Calculated properties

## the gas-phase reaction Zn(Me-amd)2 → Zn(Me-amd) + Me-amd, Me-amd: N,N'-dimethylacetamidinato
a collision-limit estimate on ωB97M(2)//PBE0-D3(BJ) results
remark: not checked against measurements
log10 of an upper bound on the high-pressure rate constant in s⁻¹ at 200 °C: -19.8
log10 of an upper bound on the high-pressure rate constant in s⁻¹ at 300 °C: -12.7
log10 of an upper bound on the high-pressure rate constant in s⁻¹ at 400 °C: -7.7

## ferroelectric orthorhombic (Pca2_1) HfO2(111) sandwiched between short-circuited Ni(111) electrodes, film: 6 cation layers, single domain, electrodes: FCC Ni strained to film, interfaces: abrupt, polarization reference: cubic fluorite
RPBE on r2SCAN+rVV10 geometries results
remark: the same calculation in HSE06 missed its lab check
EC − EF at the interface that the polarisation points away from: 1.86 eV
n-type Schottky barrier with polarisation pointing towards the interface: 1.90 eV
Φp (P pointing away from the interface): 2.68 eV
p-type Schottky barrier with polarisation pointing towards the interface: 2.64 eV

## added carbon atom in amorphous Ru70Ta30, energetically preferred site, mean of the cells
DFT-r2SCAN results
remark: a learned potential made the glass
C–host nearest-neighbor distance: 2.03 Å
coordination of C: 6.7

## α-Al2O3 (R-3c), W on Al's site, net spin 3 μB at charge 0 and 2 μB at charge -1
DD-r2SCAN results
remark: a lower state was found; such values missed their lab check
E_rel (q = 0, from the q = -1 geometry): 1.45 eV
SHR in charge state 0, from the geometry of charge state -1: 26
effective phonon energy at charge 0, 0/-1 configuration coordinate: 47 meV
E_rel (q = -1, from the q = 0 geometry): 1.24 eV
SHR in charge state -1, from the geometry of charge state 0: 23
effective phonon energy at charge -1, 0/-1 configuration coordinate: 43 meV

## Ag_Al at the Σ5 (310)[001] STGB in L1₂ Al3Sc, Al substitutional site, 2.5 Å off the boundary plane, 1 solute/1.06 nm²
DFT-r2SCAN results
remark: not checked against measurements
segregation energy from substitutional solution in the Al3Sc bulk (negative when the solute is bound): -0.24 eV

## bare hexagonal La2O3(0001), etch step SF4(g) → F (on 3 La) + SF3 (on 2 La and 1 O), with the surface's La-O formed (SF4 breaking its S-F bond), simulation box with 1.20 nm² in-plane area
RPBE//r2SCAN+rVV10 results
remark: not checked against measurements; the adsorbed state is a chemically bound adduct; the path starts from an adduct
adsorption energy E_ads before reaction (negative = exothermic): -0.41 eV

## zincblende GaP (#216), tellurium atom occupying a phosphorus lattice site complexed with a zinc atom occupying a gallium lattice site, charge 0, atom: Zn with 3 P at 2.32 Å and 1 Te at 2.65 Å, part of the defect
HSE06 ΔSCF on r2SCAN geometries results
remark: such values missed their lab check, which had only other elements; one k-point can split like atoms by about 0.3 eV
Zn 2p XPS chemical shift vs. Zn on the Ga site (q = -1): 0.57 eV

## hydroxylated α-cristobalite SiO2(101) (single silanols, 4.9 OH/nm²), band of the symmetric C-H stretch of CH3 bonded to O (2 modes per cell) at the reacting site after the step O-Hf(OMe)3* + H2S → O-Hf(OMe)2(SH)* + MeOH (earlier: Hf(OMe)4 monomer binds at O-H and loses OMe as MeOH), computational cell 1.6 nm² in area
rev-vdW-DF2 results
remark: the product may have lower forms
average bond length for the stretching mode: 1.104 Å

## elementary step SiBrCl2* + * → SiBrCl* + Cl* on Mo5Si3(110) with Si termination
r2SCAN+rVV10//rev-vdW-DF2 results
remark: the same calculation in rev-vdW-DF2 missed its lab check
activation energy (Ea) relative to the adsorbed reactant state: 0.33 eV

## polar orthorhombic (Pca21) ZrO2 with Zn on 3.12% of the cation sites and Mo on 3.12% of the cation sites, stress-free cell, one SQS of composition Zr30ZnMoO64, uniform +P to -P reversal, polar ↔ spacer layers
DFT-PBEsol results
remark: not checked against measurements; another path to the same state is lower
activation barrier for ferroelectric switching: 86.6 meV per formula unit

## clean In0.5Ga0.5As(110), Br atom (bonded to In of the surface) of reacted HBr (split into Br (on In) and H (on As)), adsorption density 0.69 nm⁻²
HSE06 ΔSCF on r2SCAN+rVV10 geometries results
remark: not checked against measurements; the alloy is an ordered stand-in; other products may be lower
chemical shift ΔEb of the bromine 3d5/2 binding energy relative to bromine bonded to hydrogen in HBr vapour: -4.53 eV

## CH3CH2I* dissociation to C2H5* and I* on the Ir(111) surface with 1.9 preadsorbed EtCp ligands per nm², slab area 1.61 × 10⁻¹⁴ cm² per cell
harmonic transition-state theory on rev-vdW-DF2 results
remark: this method missed its lab check on clean surfaces' barriers; any barrier to entering the layer is left out; further bonds break past the saddle
log10 of the reactive sticking probability at 300 °C, assuming no blocking by the layer: 0.0

## Zr(NEtMe)4 adsorbed on 4H-SiC(0001), with one H on each top Si atom, molecular adsorption, coverage 0.64 nm⁻²
r2SCAN+rVV10 results
remark: not checked against measurements
ΔE_ads (negative means binding): -0.61 eV

## In-Zn-O in the amorphous phase (In:Zn at. ratio 2:1), Zn atom (bonded to 4 O; 2.02 Å from the defect) at an O vacancy (charge +2; the missing O was bonded to 1 In and 3 Zn; nearest metals Zn at 1.8 Å, Zn at 2.0 Å, In at 2.7 Å, Zn at 2.7 Å and In at 3.3 Å)
LAK on r2SCAN geometries results
remark: such values missed their lab check; a learned potential made the glass
⁶⁷Zn quadrupolar coupling constant C_Q: 27.4 MHz

## monoclinic ZrO2 (#14), lanthanum atom occupying a zirconium lattice site complexed with a nitrogen atom occupying an oxygen lattice site, charge +3, spin 1/2, on the O site with 3 Zr at a mean 2.09 Å, about C1 symmetry, nucleus: O with 1 N at 1.34 Å, 2 Zr at 2.19 to 2.44 Å and 1 La at 2.40 Å, 1.34 Å from the atom with the most spin
DFT-HSE06 results
¹⁷O principal hyperfine coupling constant (smallest in magnitude): 10.8 MHz
intermediate-magnitude principal value of the ¹⁷O hyperfine tensor: 13.3 MHz
¹⁷O principal hyperfine coupling constant (largest in magnitude): -72.8 MHz
core spin-polarisation contribution to A_iso(¹⁷O): 21.3 MHz

## free-standing 2H-WSe2 monolayer containing S_Se next to V_Se in the opposite Se sublayer
dielectric-dependent range-separated hybrid r2SCAN results
remark: such values missed their lab check
(0/-1) level relative to the valence band maximum: 1.97 eV
(0/-1) level's depth below the conduction band minimum: 0.61 eV
(0/-1) charge transition level relative to the vacuum level: -3.80 eV

## Ga-Zn-O in the amorphous phase (Ga:Zn at. ratio 1:2), Zn atom (bonded to 4 O; 3.36 Å from the defect) at interstitial H (charge -1; as H on metal; nearest metals Ga at 1.7 Å, Zn at 1.7 Å, Ga at 2.6 Å, Zn at 2.9 Å and Zn at 3.3 Å)
LAK on r2SCAN geometries results
remark: such values missed their lab check; a learned potential made the glass; usually not the lowest form at this charge
⁶⁷Zn quadrupolar coupling constant C_Q: 15.1 MHz

## (010)-oriented β-Ga2O3 with a hydroxylated surface, 5.8 terminal and 5.8 bridge-bonded OH per nm², reaction O-H* + GaMe2Cl → O-GaMeCl* + CH4 (first ligand exchange), slab model with a 1.37 nm² lateral cell
transition-state theory on RPBE//r2SCAN+rVV10 results
remark: r2SCAN+rVV10 missed its lab check on barriers; a lower path may exist
log10 of the rate constant in s⁻¹ from the adsorbed state at 400 °C: 2.5

## Ru (#194), random distribution of Ti on the Ru sublattice, defect-to-lattice-site ratio 3.1:100, frozen ions, orientationally averaged
LDA + Kubo-Greenwood on PBEsol geometries results
ρ0: 11.0 μΩ·cm
residual electrical resistivity normalized by defect concentration: 3.5 μΩ cm per % of sites

## gaseous MoCl4(NMe2), name: tetrachloro(dimethylamido)molybdenum
G0W0@ωB97X-D3(BJ)//ωB97X-D3(BJ) results
remark: not checked against measurements
EB of occupied level 7 (numbered from the HOMO, degenerate levels grouped): 12.2 eV
EB of occupied level 8 (numbered from the HOMO, degenerate levels grouped): 12.5 eV
EB of occupied level 9 (numbered from the HOMO, degenerate levels grouped): 12.9 eV
EB of occupied level 10 (numbered from the HOMO, degenerate levels grouped): 13.3 eV
EB of occupied level 11 (numbered from the HOMO, degenerate levels grouped): 13.5 eV
EB of occupied level 12 (numbered from the HOMO, degenerate levels grouped): 13.9 eV

## hydroxylated wurtzite ZnO(0001), with 5.6 bridging OH per nm², surface O atom (bonded to H and 2 Zn; accepting an H bond from O; 0.1 Å above the adsorbate-free surface's top heavy atom) beside reacted iPrOH (split into C3H7O (on Zn) and H (on O)), coverage 0.92 per nm²
r2SCAN on r2SCAN+rVV10 geometries results
remark: the slab has an unscreened polarization field; other products may be lower
atoms-in-molecules (AIM) charge on O in the ground state: -1.30 e
Bader charge on core-ionised O, counting the hole's positive charge: -0.81 e

## bixbyite In2O3 (Ia-3), Mo on In's site next to N on O's site, charge +1, spin 1/2, on the In site with 6 O at a mean 2.19 Å, about C1 symmetry, nucleus: Mo with 1 N at 1.76 Å and 5 O at 1.99 to 2.21 Å, part of the defect and with the most spin
DFT-HSE06 results
remark: transition-metal guests' couplings missed their lab check; the orbital term is left out, and may be large
isotropic ⁹⁵Mo hyperfine coupling a: 103 MHz
molybdenum-95 axial hyperfine coupling b (A∥ = a + 2b): 32.4 MHz

## stack of MoS2, WS2 and WS2 (bottom to top) in AbA BcB CbC stacking, atomic planes listed from the bottom, A/B/C for anions, layers strained to share one in-plane unit cell
optB86b-vdW results
remark: not checked against measurements; this method probably binds layers somewhat too strongly
binding energy per interface between layers: 25.14 meV/Å^2

## bare GaAs(111)B-(2×2), reaction PH2C(CH3)3(g) → PHC(CH3)3* + H* (dissociative adsorption) at two atoms of one trimer (bare As and bare As), slab model with a 1.66 nm² lateral cell
r2SCAN+rVV10 results
remark: not checked against measurements
E_ads before reaction (negative = bound): -0.42 eV
reaction energy ΔE, separated reactants → product: -0.02 eV